| Compound | Symmetry | Theory | Calculated mBJ band gap indirectness (E$_{dir}$ − E$_g$) [eV] |
|---|---|---|---|
| Ba$_2$LuBiO$_6$ | No. 148 | mBJ | 0.28 |
| cubic zinc telluride | - | mBJ | 0.00 |